Simulation summary

* AlHCl2(a) → AlCl2(a) + H(a) on the Al-terminated (110) face of Al3Ti: harmonic transition-state theory on rev-vdW-DF2 (remark: this method missed its lab check on barriers) log10 of the forward rate constant in s⁻¹ at 200 °C 9.8, log10 of the forward rate constant in s⁻¹ at 300 °C 10.5, log10 of the forward rate constant in s⁻¹ at 400 °C 11.0, common logarithm of the rate constant of the back reaction in s⁻¹ per site, at 300 °C and unit coverages 10.1, log10 of the reactive sticking probability at 300 °C 0.0
* CH3C(CH)N(a) → CH3CCH(a) + N(a) on the Si-terminated (110) face of Mo3Si: optB88-vdW//rev-vdW-DF2 (remark: the same calculation in rev-vdW-DF2 missed its lab check) E_TS − E_IS, with the adsorbed reactant as initial state 1.35 eV
* the gas-phase dissociative electron attachment e⁻ + SnMe3(dmae) → SnMe3 + dmae⁻, dmae: 2-dimethylaminoethoxo: B2GP-PLYP-D3(BJ)//ωB97X-D3(BJ) (remark: not checked against measurements) 0 K thermochemical threshold energy 1.91 eV
* bare C54-TiSi2(001), reaction MoO2Cl2 → MoO2Cl* + Cl* at a full inhibitor layer of 3-hexyne (bound by hexyne → C6H9* + H*; 2.6 per nm²), less one molecule per cell,, 1.57 nm² cell: r2SCAN+rVV10 (remark: not checked against measurements; the slab has a lower form) ΔE‡ relative to the separated reactants -3.36 eV, activation barrier from the adsorbed state 1.36 eV, adsorbed-product state energy with respect to the isolated reactants -3.64 eV